Calculated properties

Crystal	Case	Theory	Remark	Result
Ba-doped SrTiO3 perovskite (3 Ba replacing Sr per 4 f.u.)	lowest arrangement found, (001) film at -3% biaxial strain, space group P4mm, pseudocubic axes a ≤ b	DFT-PBEsol	the same calculation in r2SCAN+rVV10 missed its lab check; for one orientation of the dopants; the cell is polar, so this may be a frozen ferroelectric's response; r2SCAN+rVV10 missed a lab check of how strain shifts anatase's soft mode; omits the quantum motion that keeps real SrTiO3 non-polar	soft TO mode frequency for E ∥ a 172 cm^-1; soft phonon frequency for polarization along b 172 cm^-1; ω_soft (E ∥ c) 162 cm^-1; relative weight of the soft mode in the phonon part of the permittivity (E ∥ a) 0.35; soft-mode fraction of the ionic dielectric constant along b 0.35; soft-mode share of the c-axis lattice permittivity 0.46
conversion of adsorbed Al(CH3)3 and adsorbed ScBr3 into adsorbed Al(CH3)3Br and adsorbed ScBr2 on Al/Sc-terminated Al3Sc(111)	-	RPBE//rev-vdW-DF2	the saddle is only one stage's, and another may be higher; DFT didn't follow the whole path; the top lies below the separated reactants or products	E_act vs. separately adsorbed reactants 0.67 eV